{"formula": "ThVO4Cl", "sg": "C2/m", "xc": "r²SCAN", "formation energy [eV atom⁻¹]": -3.13}
{"formula": "LaCdSnH", "sg": "P4/nmm", "xc": "r²SCAN", "volume-normalised absorption cross-section of a small spherical particle in water over 400–700 nm [μm²/μm³]": 11, "volume-normalised absorption cross-section of a small spherical particle in water over 700–1350 nm [μm²/μm³]": 3.6}
{"formula": "Al₃Si", "sg": "Pm3̄m", "xc": "r²SCAN", "3p-projected local density of states at the Fermi level per eV per aluminum atom": 0.24, "3p-projected local density of states at the Fermi level per eV per silicon atom": 0.19}
{"formula": "Sr₂Ca₆PtAg", "sg": "Fm3̄m", "xc": "r²SCAN", "unscreened free-electron (Drude) plasma energy [eV]": 3.32, "lowest plasmon energy [eV]": 4.30, "width of the transparency window above the plasmon [eV]": 0.00, "plasmonic quality factor −ε_1/ε_2 at 633 nm": 0.96, "percentage of solar radiation absorbed by an opaque slab [%]": 36, "luminous transmittance of a 10 nm thick film [%]": 53}
{"formula": "GdErH₂I₄", "sg": "P6̄m2", "xc": "r²SCAN+rVV10", "remark": "4f levels left out", "E_hull [meV atom⁻¹]": 1, "volumetric mass density [g cm⁻³]": 6.55, "total magnetic moment without the Er 4f contribution [μB per formula unit]": 0.00}
{"formula": "La₃NiIr₂Sn₃", "sg": "P6̄2m", "xc": "r²SCAN", "formation energy [eV atom⁻¹]": -0.80}
{"formula": "BiSc₆Se₅", "sg": "C2/m", "xc": "r²SCAN", "bulk modulus K [GPa]": 82}
{"formula": "Cs₄KF₅", "sg": "I4/m", "xc": "r²SCAN", "E_hull [meV atom⁻¹]": 17, "cohesive energy E_c [eV atom⁻¹]": 3.65, "volumetric mass density [g cm⁻³]": 4.34}